- Pd₃MgLa₂Si₄ (space group P4̄m2, #115): DFT-r2SCAN width of hyperbolic range 0.00 eV, mean interband ε2 from 800 to 2500 nm 24
- Rb2B2Se7 (space group C2/c): r2SCAN+rVV10 computed band gap 2.11 eV
- PdIrLa₄ (space group P2₁/m, #11): DFT-r2SCAN nearest neighbours (La–Ir) 2.78 Å, nearest neighbours (La–Pd) 2.91 Å
- SnCoF₄ (space group C2, #5): r2SCAN+U electrons per atom (filled shells, Co 3d) 7.1, band centre from the valence band top (filled shells, Co 3d) -2.35 eV, electrons per atom (filled shells, Sn 5s) 1.7, band centre from the valence band top (filled shells, Sn 5s) -3.64 eV, electrons per atom (filled shells, Sn 5p) 0.9, band centre from the valence band top (filled shells, Sn 5p) -3.78 eV
- HgHF₃ (space group P2₁/c, #14): DFT-r2SCAN computed least direct gap with spin-orbit coupling 2.01 eV
- ZrU₂Na₂S₆ (space group C2/m, #12): DFT-r2SCAN electrons per atom (filled shells, U 6d) 2.1, electrons per atom (filled shells, U 5f) 3.0, band centre from the Fermi level (filled shells, U 5f) -0.78 eV, electrons per atom (filled shells, Zr 4d) 2.6, electrons per atom (filled shells, S 3p) 4.7, band centre from the Fermi level (filled shells, S 3p) -3.87 eV
- C₁₄H₁₀Cl₂N₂O (space group P1̄, #2): r2SCAN+rVV10 electron density of states mass 11 m_e, effective density of conduction states at 300 K 9.2e+20 per cm³, distance to the next conduction band 0.00 eV, hole mass 11 m_e, hole density of states mass 8.7 m_e, effective density of valence states at 300 K 6.4e+20 per cm³
- zinc orthosilicate (space group I4̄2m, #121): r2SCAN shifted to the HSE06 gap onset of direct absorption at 1 per μm 5.24 eV, computed onset above band gap 0.62 eV, onset of direct absorption at 10 per μm 5.93 eV, direct absorption at 589 nm 0.00 per μm, efficiency of an ideal solar cell 0.5 μm thick by direct absorption 0.0 %